Calculated properties

the gas-phase reaction Si(CH3)3(NHSi(CH3)3) + SiF(OH)(OSiH3)2 → Si(CH3)3(OSiF(OSiH3)2) + Si(CH3)3(NH2), second reactant: a molecular model of a silanol beside a fluoride; surface modeled: silica; ωB97M-V//ωB97X-D3(BJ) (remark: not checked against measurements); heat of reaction ΔH at 298 K -59.7 kJ/mol; Gibbs free energy change for the reaction at 100 °C and 1 bar -56.2 kJ/mol; Gibbs free energy change for the reaction at 200 °C and 1 bar -55.2 kJ/mol; Gibbs free energy change for the reaction at 300 °C and 1 bar -54.2 kJ/mol; Gibbs free energy change for the reaction at 400 °C and 1 bar -53.2 kJ/mol
wurtzite CdS (P63mc), interstitial Zn; DD-RSH-CAM (remark: a lower state may be missing; a charge may not be stable; this method missed its lab check on levels); emission linewidth at room temperature for hole capture by the +1 charge state 0.46 eV
I-doped β-Ga2O3 (C2/m, 2.78% of O sites substituted, 1.6×10²¹ cm⁻³), periodic array of neutral dopants, site beside 3 Ga (1 of them tetrahedral), at the undoped r2SCAN lattice, no spin-orbit coupling; LAK on r2SCAN geometries (remark: the same calculation in HSE06 missed its lab check; forms that distort the whole host were lower); electron optical mass 0.482 mₑ; bare plasma frequency ωp 2.13 eV
InGaZnO4 (P2/m), Pt on Ga's site, Ga and Zn ordered in rows, charge +2, spin 1/2, about C1 symmetry, nucleus: In with 6 O at 2.13 to 2.25 Å, 3.68 Å from the atom with the most spin; HSE06 (remark: the isotropic part lacks core polarization); principal ¹¹⁵In hyperfine coupling constant of smallest magnitude -3.42 MHz; intermediate-magnitude principal value of the ¹¹⁵In hyperfine tensor -4.17 MHz; largest-magnitude principal value of the ¹¹⁵In hyperfine tensor -4.39 MHz
organosilicate glass (SiCOH) with 25% of its bridges as Si-CH2-Si (Si32C16O48H32 model), one CH4 molecule, transition state at the bottleneck of one cell, ring of 11 Si, 5 C and 6 O atoms, centered 1.43 Å from the nearest atom of the unperturbed glass, shortest contact H–H 1.79 Å; r2SCAN+rVV10 (remark: the glass is a bond-switching model); harmonic wavenumber ν̃ of the 7th highest guest mode in a rigid glass matrix 1360 cm-1; harmonic wavenumber ν̃ of the 8th highest guest mode in a rigid glass matrix 1340 cm-1; harmonic wavenumber ν̃ of the 9th highest guest mode in a rigid glass matrix 1320 cm-1; harmonic wavenumber ν̃ of the 10th highest guest mode in a rigid glass matrix 520 cm-1; harmonic wavenumber ν̃ of the 11th highest guest mode in a rigid glass matrix 320 cm-1; harmonic wavenumber ν̃ of the 12th highest guest mode in a rigid glass matrix 290 cm-1
polar Pca2_1 ZrO2(001) slab between the Mo faces of two MoN(0001) electrodes shorted together, tFE = 8 cation layers, MoN (NiAs type) strained to the FE, abrupt interfaces, single domain, P referenced to Fm-3m fluorite; PBEsol on r2SCAN+rVV10 geometries (remark: the same calculation in r2SCAN+rVV10 missed its lab check; the electrode is strained by up to 7.6%; includes any change in the interface's bonding); Φn(P away from electrode) − Φn(P toward electrode) -0.67 eV
W, substitutional Ta; PBEsol (remark: this method missed its lab check); Ω_rel 1.6 Å3; formation energy sensitivity to equibiaxial tensile strain in the (110) plane, ∂E_form/∂ε -37 meV/%; dE_f/dε (uniaxial stress ∥ [100], tensile ε > 0) -14 meV/%
the reaction SiCl2N(CH3)2* → SiClN(CH3)2* + Cl* on Ni-terminated δ-Ni2Si(100) (axes b < a < c); r2SCAN+rVV10//rev-vdW-DF2 (remark: not checked against measurements); ΔrE for separately adsorbed species -0.28 eV